First-principles data

rhombohedral Mg₂PH (R3̄m, no. 166)
functional: DFT (PBEsol)
DOS within ~0.2 eV of E_F: 0.059 states/eV per atom
c11: 102.1 GPa
c12: 61.05 GPa
c13: 60.97 GPa
c33: 62.31 GPa
c44: 72.96 GPa

tetragonal In₂B₂P₃As (P4̄m2, no. 115)
functional: OFR2
DOS within ~0.2 eV of E_F: 0.110 states/eV per atom

Zr3SSeTe4 (P3m1), +2% biaxial strain in the (0001) plane
functional: DFT (LDA)
DOS within ~0.2 eV of E_F: 0.266 states/eV per atom
E(ε) − E(0): 6.637 meV per atom
⟨σ_∥⟩ (tension positive): 1.972 GPa

tetragonal ordered YTe₀.₅Se₀.₅ (P4mm, no. 99), at the lattice parameters of In₂TeSe
functional: WC
DOS within ~0.2 eV of E_F: 0.593 states/eV per atom
mean Fermi speed: 5.120 10⁵ m/s

hcp Au (P63/mmc)
functional: DFT (PBEsol)
DOS within ~0.2 eV of E_F: 0.297 states/eV per atom

tetragonal iron palladium (FePd) (I4₁/amd, no. 141), -0.5% biaxial strain parallel to (001)
functional: DFT (r2SCAN)
DOS within ~0.2 eV of E_F: 0.904 states/eV per atom
mean Fermi speed: 3.131 10⁵ m/s
spin polarisation near the Fermi level: -72.70 %
maximum local spin moment: 3.282 μ_B
E(ε) − E(0): 0.406 meV per atom
⟨σ_∥⟩ (tension positive): -0.988 GPa
experimental value: unstrained FePd (CuAuI type, P4/mmm): ordered moment 2.85 μB (for Fe)

Ga5N3Sb2 (R3m)
functional: r2SCAN+SOC
DOS within ~0.2 eV of E_F: 0.209 states/eV per atom

CoWF6 (R-3), on the lattice of MnWF6
functional: DFT (PBEsol)
DOS within ~0.2 eV of E_F: 0.735 states/eV per atom
spin polarisation near the Fermi level: -100 %
maximum local spin moment: 2.370 μ_B

tetragonal RuPt₂AuAl₂ (P4̄m2, no. 115)
functional: mBEEF
DOS within ~0.2 eV of E_F: 0.579 states/eV per atom

CuPt-ordered GaAs₀.₅Sb₀.₅ (R3m, no. 160), +1.5% biaxial strain parallel to (0001)
functional: DFT (r2SCAN)
DOS within ~0.2 eV of E_F: 0.019 states/eV per atom
E(ε) − E(0): 4.853 meV per atom
⟨σ_∥⟩ (tension positive): 1.951 GPa

HfCuSi2 (P4/nmm), -2.4% biaxial strain in the (001) plane
functional: hybrid DFT (HSE06)
DOS within ~0.2 eV of E_F: 0.292 states/eV per atom
E(ε) − E(0): 14.44 meV per atom
⟨σ_∥⟩ (tension positive): -6.276 GPa

tetragonal Sc₄PtAg₃ (P4/mmm, no. 123)
functional: r2SCAN+SOC
DOS within ~0.2 eV of E_F: 0.700 states/eV per atom

LuCuGe (P63mc)
functional: r2SCAN+SOC
DOS within ~0.2 eV of E_F: 0.118 states/eV per atom

tetragonal TaIr₂In (I4/mmm, no. 139)
functional: r2SCAN+SOC
DOS within ~0.2 eV of E_F: 0.203 states/eV per atom
mean Fermi speed: 3.849 10⁵ m/s

hexagonal Au₂Cu₃In (P6̄2m, no. 189)
functional: AM05
DOS within ~0.2 eV of E_F: 0.336 states/eV per atom

hexagonal IrCu₃ (P6₃/mmc, no. 194)
functional: LAK
DOS within ~0.2 eV of E_F: 0.908 states/eV per atom